{"formula": "vacuum-separated ZrO2 (111) slab containing 8 cation planes and constructed from the nonpolar orthorhombic structure (space group Pbcn)", "case": "indexed on a 5.0 × 5.6 × 5.2 Å cell, bare", "xc": "r2SCAN+rVV10", "remark": "this method missed its lab check; the Pbcn crystal isn't quite a minimum; it may have no barrier to the lower form; only metastable", "change from the bulk in the spacing between cation layers 1 and 2 (counted from the surface, mean of both faces) [%]": 0.4, "change from the bulk in the spacing between cation layers 2 and 3 (counted from the surface, mean of both faces) [%]": 0.4, "change from the bulk in the spacing between cation layers 3 and 4 (counted from the surface, mean of both faces) [%]": 0.2, "change from the bulk in the spacing between cation layers 4 and 5 (counted from the surface, mean of both faces) [%]": 0.2}
{"formula": "free-standing (101) slab of polar orthorhombic (Pca21) Hf0.5Zr0.5O2 with 8 cation layers", "case": "polar axis c, Hf and Zr in alternate planes, with 2 × (OH⁻ added on the positive face and H⁺ added on the negative face) per 37 Å² cell", "xc": "r2SCAN+rVV10", "remark": "not checked against measurements; it may have no barrier to the lower form; only metastable", "change from the bulk in the spacing between cation layers 1 and 2 (counted from the polarization's positive face) [%]": -11.9, "change from the bulk in the spacing between cation layers 2 and 3 (counted from the polarization's positive face) [%]": 6.4, "change from the bulk in the spacing between cation layers 3 and 4 (counted from the polarization's positive face) [%]": -6.9, "change from the bulk in the spacing between cation layers 4 and 5 (counted from the polarization's positive face) [%]": 3.4, "change from the bulk in the spacing between cation layers 5 and 6 (counted from the polarization's positive face) [%]": -7.6, "change from the bulk in the spacing between cation layers 6 and 7 (counted from the polarization's positive face) [%]": 4.9}
{"formula": "vacuum-separated HfO2 (100) slab containing 4 cation planes and constructed from the nonpolar orthorhombic structure (space group Pbcn)", "case": "indexed on a 4.9 × 5.7 × 5.2 Å cell, bare", "xc": "r2SCAN+rVV10", "remark": "this method missed its lab check", "change from the bulk in the spacing between cation layers 1 and 2 (counted from the surface, mean of both faces) [%]": -0.8, "change from the bulk in the spacing between cation layers 2 and 3 (counted from the surface, mean of both faces) [%]": 0.3}